beta-V2O5 (P21/m), (001) surface by r2SCAN+D4 -> E_vac − E_VBM 9.1 eV
trigonal NbMo2C2O2 (P-3m1), (0001) face by DFT-r2SCAN -> work function 7.0 eV
Lu4Sc4GaAl7O24 (P-1), (110) surface by DFT-r2SCAN -> semilocal EA 1.99 eV, ionisation potential from a semi-local functional 7.40 eV
Pd4BeI (I4/mmm) by DFT-r2SCAN -> mean atomic volume 17 Å^3/atom